First-principles data

| formula | space group | system | method | remark | calculated band gap E_g [eV] | experiment |
|---|---|---|---|---|---|---|
| trigonal LiS2Sc | P3m1, trigonal | ε_biax = +2% in the (0001) plane | PBE+D3(BJ) | - | 1.0 | - |
| rhombohedral Ge4SSnTe4 | R3m, rhombohedral | uniaxially strained by +1.5% along [11-20] | MS2 | - | 0.4 | - |
| monoclinic AsPS3 | C2/m, monoclinic | - | DFT (LDA) | - | 0.4 | - |
| orthorhombic N4Ta2WZr | Cmmm, orthorhombic | 3 GPa | DFT-r2SCAN | - | 0.0 | - |
| orthorhombic Li2Pt5Zn5 | Cmm2, orthorhombic | ε_biax = -0.5% in the (001) plane | DFT-PBE | - | 0.0 | - |
| cubic AsGa | Pa-3, cubic | with the lattice vectors of InAs | B3LYP | doubtful: the run may have ended in a false, metastable or unconverged electronic or spin state | 0.5 | unstrained AsGa (F-43m): band gap = 1.42 eV (300 K) |
| trigonal BiIPdPt | P3m1, trigonal | - | DFT-r2SCAN | - | 0.0 | - |
| PbSi6C7 | R3m | -1.5% biaxial strain in the (0001) plane, other dimensions held | RPBE | - | 0.0 | - |